ordered Zr0.25Hf0.75O2 [C222, #21], +1% biaxial strain in the (010) plane by DFT (PBEsol) => elastic strain energy 2.351 meV atom⁻¹, direction-averaged in-plane stress σip (positive for tension) 2.870 GPa
WSnO4 [Pnna, #52], +1.2% biaxial strain in the (010) plane by DFT (r2SCAN) => elastic strain energy 1.571 meV atom⁻¹, direction-averaged in-plane stress σip (positive for tension) 1.802 GPa
Sn4GeS5Se5 [P3m1], -1% uniaxial strain along [11-20] by PBE+D3(BJ) => elastic strain energy 0.741 meV atom⁻¹, uniaxial tensile stress (negative in compression) -0.978 GPa
ordered CuInS1.5Se0.5 [C2, #5], +1% uniaxial strain along [010], other dimensions held by DFT (r2SCAN) => elastic strain energy 0.624 meV atom⁻¹, uniaxial tensile stress (negative in compression) 0.899 GPa
Al2B3N5 [Cm, #8], -4.5% biaxial strain in the (001) plane by DFT (PBE) => elastic strain energy 66.33 meV atom⁻¹, direction-averaged in-plane stress σip (positive for tension) -27.66 GPa
ordered SrHf0.5Ti0.5O3 [I4/m, #87], +1.2% biaxial strain in the (001) plane by PET-OMat-S (machine-learned potential) => elastic strain energy 3.334 meV atom⁻¹, direction-averaged in-plane stress σip (positive for tension) 3.360 GPa
rock-salt TaC [Fm-3m], -0.75% uniaxial strain along [111] by LAK (remark: doubtful: it includes the strain energy of another functional's geometry) => elastic strain energy 3.381 meV atom⁻¹
NaBiF2Br2 [P4mm, #99], +1% biaxial strain in the (001) plane by SevenNet-l3i5 (machine-learned potential) => elastic strain energy 0.639 meV atom⁻¹, direction-averaged in-plane stress σip (positive for tension) 0.517 GPa
GaBP2 [P3m1, #156], +1% uniaxial strain along [0001] by DFT (PBE) => elastic strain energy 1.360 meV atom⁻¹, uniaxial tensile stress (negative in compression) 2.744 GPa
La2ScAlO6 [I4/m], +1% biaxial strain in the (100) plane by PET-MAD-S 1.6 (machine-learned potential) => elastic strain energy 2.668 meV atom⁻¹, direction-averaged in-plane stress σip (positive for tension) 3.481 GPa
MgScGaSnN4 [Pm, #6], +2.4% biaxial strain in the (100) plane by DFT (PBEsol) => elastic strain energy 10.75 meV atom⁻¹, direction-averaged in-plane stress σip (positive for tension) 5.150 GPa
Ba3ZrTi2O9 [P4/mmm, #123], +1.5% shear strain between [110] and [001] by DFT (PBEsol) => elastic strain energy 0.994 meV atom⁻¹, σ_shear 1.599 GPa